DFT results

With optB88-vdW//rev-vdW-DF2, we obtain for HCOOH* → COOH* + H* on Ru(10-15) precovered with 1.2 dmpd nm⁻² (1.69 nm² cell, dmpd: 2,4-dimethylpentadienyl) (remark: the same calculation in rev-vdW-DF2 missed its lab check on clean surfaces' barriers) an activation barrier relative to the adsorbed reactant of 0.38 eV and a reverse barrier referenced to the products adsorbed separately of 0.89 eV.
Calculations on the reaction Si3H8* → SiH3SiH2* + SiH3* on Si-terminated tetragonal MoSi2(112) precovered with 8.1 Cl per nm² (1.24 nm² cell) with r²SCAN+rVV10//rev-vdW-DF2 (remark: the same calculation in rev-vdW-DF2 missed its lab check on clean surfaces' barriers; the surface itself rearranges; the layer has a lower arrangement that the search missed; the layer rearranges into a higher form than its reference, and a lower one may exist; may include a further rebuilding of the surface; DFT didn't follow the whole path) yield an activation barrier relative to the adsorbed reactant of 2.94 eV.
With r²SCAN+rVV10//rev-vdW-DF2, we obtain for the HCOOH* → CHOH* + O* step on Mo(110) with a PhCH3 precoverage of 1.1 nm⁻² (supercell area of 1.75 nm²) (remark: the same calculation in rev-vdW-DF2 missed its lab check on clean surfaces' barriers) an activation barrier relative to the adsorbed reactant of 0.50 eV and a reverse barrier referenced to the products adsorbed separately of 1.62 eV.
Calculations on the reaction HfH(cyclo[CCHCHCHCH])Cl* → HfHCl* + cyclo[CCHCHCHCH]* on Hf/N-terminated HfN(100) with RPBE//rev-vdW-DF2 (remark: DFT didn't follow the whole path) yield an activation barrier relative to the adsorbed reactant of 2.48 eV.